Calculated properties

Formula & System & Theory & Remark & Molecular adsorption energy (negative if bound) [eV] \\
\hline
OH-terminated amorphous Al$_2$O$_3$ (7.2 OH nm⁻²) & H2O adsorbed on a full inhibitor layer of acetylacetone (enol) (bound by Hacac + OH* → C5H7O2* + H2O; 3.6 per nm²), lateral cell area: 1.11 nm² & optB88-vdW//r2SCAN+rVV10 & r2SCAN+rVV10 missed its lab check on layers' densities and losses; one patch of a glass that a learned potential made; the slab has a lower form & -0.89 \\
model SiOCH: methylated a-SiO$_2$, 2.8 Si-CH$_3$ nm⁻², 1.4 OH nm⁻² & MoCl5 adsorbed on a full inhibitor layer of bis(dimethylamino)dimethylsilane (bound by SiMe2(NMe2)2 + H* → SiC4H12N* + C2H7N; 0.7 per nm²), lateral cell area: 1.45 nm² & r2SCAN+rVV10 & not checked against measurements; one patch of a glass that a learned potential made; the adsorbed precursor is ionized, so this holds only at about one per cell; the slab may have a lower form & -0.87 \\
bare ruthenium(0001) & (cyclopentadienyl)tris(dimethylamido)hafnium adsorbed on a full inhibitor layer of 2,2,6,6-tetramethyl-3,5-heptanedione (enol) (bound by Hthd → C11H19O2* + ½ H2; 1.9 per nm²), less one molecule per cell,, lateral cell area: 1.57 nm² & optB88-vdW//r2SCAN+rVV10 & not checked against measurements & -2.06 \\
a-Si$_3$N$_4$ with 4.3 NH$_2$/nm² and 4.3 NH/nm² & H2 adsorbed on a full inhibitor layer of benzotriazole (bound by benzotriazole + NH2* → C6H4N3* + NH3; 3.4 per nm²), lateral cell area: 1.16 nm² & ωB97M-V//r2SCAN+rVV10 & r2SCAN+rVV10 missed its lab check on layers' densities and losses; one patch of a glass that a learned potential made; the slab has a lower form & -0.17 \\
clean TiN(100) & tetrakis(dimethylamido)hafnium adsorbed on a full inhibitor layer of butanethiol (bound by BuSH → C4H9S* + ½ H2; 5.6 per nm²), lateral cell area: 1.78 nm² & optB88-vdW//r2SCAN+rVV10 & not checked against measurements; its electronic state is in doubt; the reference layer relaxed to a lower form & -0.74 \\
bare W(110) & HCOOH adsorbed, 1.13 nm² cell & rev-vdW-DF2//r2SCAN+rVV10 & this method missed its lab check on desorption & -1.79 \\
bare Cu(111) & tricarbonyl(trimethylenemethane)ruthenium adsorbed on a full inhibitor layer of butylamine (bound by BuNH2 → C4H10N* + ½ H2; 6.1 per nm²), 1.48 nm² cell & rev-vdW-DF2//r2SCAN+rVV10 & not checked against measurements & -0.25 \\
bare molybdenum(110) & MoOCl4 adsorbed on a full inhibitor layer of 3-hexyne (bound by hexyne → C6H9* + ½ H2; 3.3 per nm²), less one molecule per cell,, lateral cell area: 1.54 nm² & optB88-vdW//r2SCAN+rVV10 & not checked against measurements & -4.32 \\